formula	space group	case	functional	remark	calculated band gap [eV]	observed
ThSnBr$_{6}$	P$\bar{1}$, no. 2	-	r2SCAN+rVV10	-	3.11	-
barium digermanide	Imma, no. 74	-	DFT-r2SCAN	-	0.00	BaGe2 (orthorhombic, Pnma): band gap = 1.0 eV
PCl9	C2	-	r2SCAN+D4	-	2.49	-
NaInTe$_{2}$	I$\bar{4}$2d, no. 122	-	DFT-r2SCAN	-	1.78	-
SrSi$_{2}$S$_{5}$	Fd$\bar{3}$m, no. 227	-	DFT-r2SCAN	-	3.04	-
NbS3	P21/m	no spin	r2SCAN+rVV10	-	0.00	NbS3 (type II, P21/m): band gap = 0.38 eV (Peierls (CDW) gap 2Δ, below the Peierls transition, resistivity)
ThIrAl	Pnma, no. 62	-	DFT-PBE	-	0.00	-
(PH$_{3}$S)(PH$_{3}$Se)	R3m, no. 160	-	r2SCAN+D4	-	2.82	-
RbSr$_{2}$Cl$_{5}$	I4/mcm, no. 140	-	r2SCAN+rVV10	-	5.85	-
Li$_{2}$BaSi	R$\bar{3}$m, no. 166	-	r2SCANh	-	0.00	-
Rb$_{2}$LiNdH$_{5}$	P4/nmm, no. 129	-	DFT-PBE	4f levels left out	0.00	-
Cu$_{3}$ScSe$_{3}$	R$\bar{3}$, no. 148	-	DFT-HSE06	-	1.68	-
Rb3CuCl5	C2/c	-	r2SCAN+rVV10	-	0.58	-
Li$_{3}$Ga$_{2}$	R$\bar{3}$m, no. 166	-	DFT-r2SCAN	-	0.00	-
RuOF3	Cc	-	DFT-HSE06	-	2.31	-
FeSeS	P21/c	-	DFT-HSE06	-	1.87	-